Calculated properties

HSE06 under pressure (with r2SCAN+rVV10's cells and pressures) predicts that NaKSe2 [P6_3/mmc, #194] has a HSE06 gap's slope with the logarithm of the volume of 0.15 eV and a least direct HSE06 gap's slope with the logarithm of the volume of 0.15 eV.
r2SCAN+U+rVV10 predicts that Ni2FeO3F [C2/m] has a computed least direct gap of 2.23 eV.